Within DFT (r2SCAN), a (110)-oriented surface of FeMnPdSi in F-43m (4.1 Å film) (remark: doubtful: it includes the strain energy of another functional's geometry) is found to have a specific surface energy of 1.5 J/m^2.
Within revTPSS, a (11-20)-oriented surface of HgMgSeTe in P3m1 (6.7 Å film) (remark: doubtful: it includes the strain energy of another functional's geometry) is found to have a specific surface energy of 0.2 J/m^2.